We ran r2SCAN on AcCdSi (space group Imma, orthorhombic) and found that its DOS at the Fermi level (SOC included) is 0.51 per eV per atom.
When La5Zn2Sn5 (space group C2/m) is calculated with r2SCAN, the DOS at the Fermi level (SOC included) is 0.50 per eV per atom.
When YHfRh (space group Pnma, orthorhombic) is calculated with r2SCAN, the DOS at the Fermi level (SOC included) is 0.82 per eV per atom and the atomisation energy per atom including spin-orbit effects is 5.80 eV per atom.
When Y6BiSb3As2 (space group C2/m) is calculated with r2SCAN+rVV10, the DOS at the Fermi level (SOC included) is 0.13 per eV per atom.